The (010) surface of Ba2CaF6 (space group Immm) (5.9 Å film) was studied in optB88-vdW (remark: doubtful: it includes the strain energy of another functional's geometry), where its surface energy equals 0.83 J/m2.

Within HSE06, the (100) surface plane of BaCuAs (space group #109) (6.6 Å film) (remark: doubtful: it includes the strain energy of another functional's geometry) is found to have a surface energy of 0.94 J/m2.

The (001) surface plane of PtPd3Ag2 (space group #11) (8.4 Å film) was studied in r2SCAN, where its surface energy equals 1.46 J/m2.

The (10-11) surface of Ir3Cu2 (space group R-3m) (9.2 Å film) was studied in PBEsol, where its surface energy equals 2.77 J/m2.